Q: What does DFT (LDA) give for W at the vanadium position (site 1 of 2) in TaV3Mo4 (space group Pmmm) (on 1 of 12 sublattice sites)?
A: The density of states within about 0.4 eV of the Fermi level is 0.773 states/eV per atom.